Calculations on the gas-phase dissociative electron attachment e⁻ + Ti(CH2Ph)Cl3 → Ti(CH2Ph)Cl2⁻ + Cl with r2SCAN-D4//ωB97X-D3(BJ) (remark: not checked against measurements) yield a thermochemical threshold energy at 0 K of 2.74 eV. With CCSD(T)//ωB97X-D3(BJ), we obtain for the gas-phase dissociative electron attachment e⁻ + Si(CH2SiMe3)F3 → Si(CH2SiMe3)F2 + F⁻ (remark: not checked against measurements) a thermochemical threshold energy at 0 K of 3.75 eV. With CCSD(T)//ωB97X-D3(BJ), we obtain for the gas-phase dissociative electron attachment e⁻ + IrCp(CO) → Ir(CO)⁻ + Cp (remark: not checked against measurements; a ground state's spin is unsure) a thermochemical threshold energy at 0 K of 1.75 eV. Calculations on dissociative electron ionisation of an isolated HfCl4(OH2) molecule into HfCl3(OH2)⁺, atomic chlorine and 2 outgoing electrons with CCSD(T)//ωB97X-D3(BJ) (remark: not checked against measurements) yield a thermochemical threshold energy at 0 K of 11.23 eV.